DFT results

crystal & space group & system & experiment & theory & remark & result \\
\hline
HgAu2GeTe2Se2 & C2 & (001) surface & - & HSE06, as a correction to r²SCAN+rVV10 & about 0.5 eV more on a face of like energy & ionisation energy calculated with HSE06 5.52 eV; HSE06 electron affinity of the most stable surface 3.96 eV \\
PrNi$_{5}$B$_{2}$ & No. 123 & - & - & DFT-r2SCAN & - & formation enthalpy -0.12 eV/atom \\
CaMg$_{2}$Sb$_{2}$ & No. 164 & - & - & DFT-HSE06 & - & computed band-gap energy 1.34 eV \\
InAlP$_{2}$ & No. 115 & platinum-on-aluminum substitution & - & the study of a defect (r²SCAN, against HSE06's band edges) & - & defect formation energy (DFE) with E$_{F}$ at the center of the band gap, under defect-favoring growth conditions 2.40 eV \\
Ag$_{2}$CuAsO$_{4}$ & No. 1 & carbon interstitial & - & r²SCAN, against HSE06's band edges & - & donor ionization energy ΔE$_{D}$ from the conduction band edge 0.51 eV; depth of the defect's deepest level from the nearer band edge 0.51 eV \\
ZrSb$_{2}$ & No. 140 & - & - & DFT-r2SCAN & - & formation enthalpy -0.60 eV/atom \\
NaSrBi$_{2}$ & No. 123 & neutral bismuth monovacancy, bismuth-rich environment & - & r²SCAN+rVV10 & - & defect formation energy 1.34 eV \\
Co & No. 225 & spin polarization neglected & Co (β, fcc, Fm-3m): formation enthalpy 0.11 kcal/mol (298 K, relative to hexagonal α-Co) & DFT-r2SCAN & - & formation enthalpy 0.50 eV/atom \\